When BaPbZr2O6 (P4/mmm) is calculated with WC, the computed minimum direct band gap is 3.384 eV.